Task: estimate the GGA-PBEsol result for ZnSiPSb (space group Cc) (on the lattice of ZnSiPAs).
Answer: mean electron mass 0.33 m_e

Task: estimate the GGA-PBEsol result for Ag$_2$Cs$_4$PAs (space group Amm2) (-1.6% (100) biaxial strain) (remark: doubtful).
Answer: mean electron mass 0.37 m_e